compound & space group & system & method & remark & result \\
\hline
CdAt2 & I-42d & - & mTASK & - & hole effective mass (harmonic mean over directions) 0.847 m₀ \\
CSe2 & Pbcn & - & vdW-DF3-opt2 & doubtful & hole effective mass (harmonic mean over directions) 0.969 m₀ \\
C$_{3}$H$_{6}$MoN$_{2}$O$_{6}$ & P2$_{1}$/m, #11 & at 3 GPa & AK13 & doubtful & hole effective mass (harmonic mean over directions) 6.553 m₀ \\
Bi$_{4}$CaSrO$_{8}$ & Cm, #8 & - & DFT-LDA & doubtful & hole effective mass (harmonic mean over directions) 2.011 m₀ \\
B$_{2}$SbAs & Cm, #8 & - & GLLB-SC & - & hole effective mass (harmonic mean over directions) 0.287 m₀ \\
C6H6AlIO2 & P-1 & - & r²SCAN+D3(BJ) & doubtful: the cell isn't fully relaxed & hole effective mass (harmonic mean over directions) 2.598 m₀ \\
TiSiC2 & P63mc & +0.75% uniaxial strain along [11-20] & mBJ & doubtful & hole effective mass (harmonic mean over directions) 1.772 m₀ \\
LuLaMgO$_{4}$ & Aem2, #39 & - & AM05 & doubtful & hole effective mass (harmonic mean over directions) 1.820 m₀ \\
B$_{2}$S$_{2}$O$_{9}$ & C2, #5 & - & PBEsol+D3(BJ) & doubtful & hole effective mass (harmonic mean over directions) 3.240 m₀ \\
MnMgSe$_{2}$ & P-4m2, #115 & +2% (001) biaxial strain, out-of-plane dimension fixed & TASK & - & hole effective mass (harmonic mean over directions) 0.519 m₀; largest atomic spin magnetic moment 4.485 Bohr magnetons \\
Ag$_{2}$Mg$_{2}$Sr$_{3}$Sb$_{4}$ & P-3m1, #164 & - & TASK & - & hole effective mass (harmonic mean over directions) 0.139 m₀ \\
NbTa$_{2}$PO$_{10}$ & Cm, #8 & at the lattice parameters of Ta$_{2}$NbVO$_{10}$ & SCAN & - & hole effective mass (harmonic mean over directions) 1.846 m₀ \\
GaSc$_{2}$F$_{9}$ & P-3m1, #164 & - & r2SCAN meta-GGA & doubtful & hole effective mass (harmonic mean over directions) 3.199 m₀ \\
C$_{4}$OS$_{5}$ & Pc, #7 & at 8 GPa & r²SCAN+D4 & - & hole effective mass (harmonic mean over directions) 1.236 m₀ \\
Al$_{2}$Ga$_{3}$As$_{2}$Sb$_{3}$ & I-4m2, #119 & - & r2SCAN meta-GGA & - & hole effective mass (harmonic mean over directions) 0.119 m₀; Hill-averaged shear modulus G$_{H}$ 37.06 GPa; VRH Young's modulus 92.51 GPa; C$_{11}$ 118.5 GPa; C$_{12}$ 21.91 GPa \\
YClAt$_{2}$ & R3m, #160 & - & rev-vdW-DF2 & - & hole effective mass (harmonic mean over directions) 0.456 m₀ \\